At the r2SCAN level, intermetallic IrZn₄ [#87] shows an imaginary dielectric function ε2 (interband only) at 0.5 eV of 28, an imaginary dielectric function ε2 (interband only) at 0.75 eV of 27, an imaginary dielectric function ε2 (interband only) at 1 eV of 28, an imaginary dielectric function ε2 (interband only) at 1.25 eV of 24, an imaginary dielectric function ε2 (interband only) at 1.5 eV of 24 and an imaginary dielectric function ε2 (interband only) at 2 eV of 22.
According to r2SCAN, lanthanum copper gallium germanide (La₂Cu₄Ga₃Ge) [#115] has an imaginary dielectric function ε2 (interband only) at 0.5 eV of 83, an imaginary dielectric function ε2 (interband only) at 0.75 eV of 42, an imaginary dielectric function ε2 (interband only) at 1 eV of 28, an imaginary dielectric function ε2 (interband only) at 1.25 eV of 18, an imaginary dielectric function ε2 (interband only) at 1.5 eV of 22 and an imaginary dielectric function ε2 (interband only) at 2 eV of 16.
At the r2SCAN level, intermetallic Pt₂CdZn [#123] shows an imaginary dielectric function ε2 (interband only) at 3 eV of 10 and an imaginary dielectric function ε2 (interband only) at 5 eV of 6.9.
According to r2SCAN, intermetallic Y₂Al₂Sn [#65] has an imaginary dielectric function ε2 (interband only) at 3 eV of 18 and an imaginary dielectric function ε2 (interband only) at 5 eV of 7.7.
At the r2SCAN level, strontium zinc gallium germanide (Sr₂ZnGa₄Ge₃) [#115] shows an imaginary dielectric function ε2 (interband only) at 3 eV of 17 and an imaginary dielectric function ε2 (interband only) at 5 eV of 6.5.
At the r2SCAN level, intermetallic Sr₂Pd₅Zn₄ [#69] shows an imaginary dielectric function ε2 (interband only) at 3 eV of 8.3 and an imaginary dielectric function ε2 (interband only) at 5 eV of 4.0.
According to r2SCAN, strontium cobalt ruthenium silicide (SrCoRuSi₂) [#119] has an imaginary dielectric function ε2 (interband only) at 3 eV of 13 and an imaginary dielectric function ε2 (interband only) at 5 eV of 7.1.
At the r2SCAN level, lanthanum iron silver nitride (La₂FeAgN) [#123] shows an imaginary dielectric function ε2 (interband only) at 0.5 eV of 43, an imaginary dielectric function ε2 (interband only) at 0.75 eV of 45, an imaginary dielectric function ε2 (interband only) at 1 eV of 24, an imaginary dielectric function ε2 (interband only) at 1.25 eV of 17, an imaginary dielectric function ε2 (interband only) at 1.5 eV of 14 and an imaginary dielectric function ε2 (interband only) at 2 eV of 15.
According to r2SCAN, V3Mo3Ru [P21/m] has an imaginary dielectric function ε2 (interband only) at 0.5 eV of 94, an imaginary dielectric function ε2 (interband only) at 0.75 eV of 52, an imaginary dielectric function ε2 (interband only) at 1 eV of 48, an imaginary dielectric function ε2 (interband only) at 1.25 eV of 46, an imaginary dielectric function ε2 (interband only) at 1.5 eV of 41 and an imaginary dielectric function ε2 (interband only) at 2 eV of 33.
According to r2SCAN, intermetallic Y₂Ga₃Sn [#25] has an imaginary dielectric function ε2 (interband only) at 0.5 eV of 4.7, an imaginary dielectric function ε2 (interband only) at 0.75 eV of 5.2, an imaginary dielectric function ε2 (interband only) at 1 eV of 7.8, an imaginary dielectric function ε2 (interband only) at 1.25 eV of 15, an imaginary dielectric function ε2 (interband only) at 1.5 eV of 24 and an imaginary dielectric function ε2 (interband only) at 2 eV of 36.
At the r2SCAN level, yttrium ruthenium arsenide (YRu₄As₁₂) [#204] shows an imaginary dielectric function ε2 (interband only) at 0.5 eV of 21, an imaginary dielectric function ε2 (interband only) at 0.75 eV of 6.6, an imaginary dielectric function ε2 (interband only) at 1 eV of 5.8, an imaginary dielectric function ε2 (interband only) at 1.25 eV of 7.8, an imaginary dielectric function ε2 (interband only) at 1.5 eV of 16 and an imaginary dielectric function ε2 (interband only) at 2 eV of 16.
At the r2SCAN level, BaPt2Al [Pmmn] shows an imaginary dielectric function ε2 (interband only) at 0.5 eV of 25, an imaginary dielectric function ε2 (interband only) at 0.75 eV of 15, an imaginary dielectric function ε2 (interband only) at 1 eV of 11, an imaginary dielectric function ε2 (interband only) at 1.25 eV of 16, an imaginary dielectric function ε2 (interband only) at 1.5 eV of 20 and an imaginary dielectric function ε2 (interband only) at 2 eV of 15.
According to r2SCAN, intermetallic Ti₃Mo₂Ga [#65] has an imaginary dielectric function ε2 (interband only) at 0.5 eV of 105, an imaginary dielectric function ε2 (interband only) at 0.75 eV of 59, an imaginary dielectric function ε2 (interband only) at 1 eV of 36, an imaginary dielectric function ε2 (interband only) at 1.25 eV of 31, an imaginary dielectric function ε2 (interband only) at 1.5 eV of 33 and an imaginary dielectric function ε2 (interband only) at 2 eV of 30.
According to r2SCAN+rVV10, barium lanthanum magnesium selenide (Ba₃La₃MgSe₈) [#166] has an imaginary dielectric function ε2 (interband only) at 0.5 eV of 0.49, an imaginary dielectric function ε2 (interband only) at 0.75 eV of 0.10, an imaginary dielectric function ε2 (interband only) at 1 eV of 0.11, an imaginary dielectric function ε2 (interband only) at 1.25 eV of 0.49, an imaginary dielectric function ε2 (interband only) at 1.5 eV of 0.46 and an imaginary dielectric function ε2 (interband only) at 2 eV of 0.79.
According to r2SCAN, lanthanum silver silicide (La₃Ag₄Si₄) [#71] has an imaginary dielectric function ε2 (interband only) at 0.5 eV of 26, an imaginary dielectric function ε2 (interband only) at 0.75 eV of 17, an imaginary dielectric function ε2 (interband only) at 1 eV of 14, an imaginary dielectric function ε2 (interband only) at 1.25 eV of 17, an imaginary dielectric function ε2 (interband only) at 1.5 eV of 18 and an imaginary dielectric function ε2 (interband only) at 2 eV of 17.
At the r2SCAN level, intermetallic MgTiPt₁₄ [#123] shows an imaginary dielectric function ε2 (interband only) at 3 eV of 14 and an imaginary dielectric function ε2 (interband only) at 5 eV of 5.4.